Simulation summary

r2SCAN gives the (001) surface of Co10Pt20BP4 in P4/m (slab: large) an adsorption energy of H2O by r2SCAN of -0.28 eV.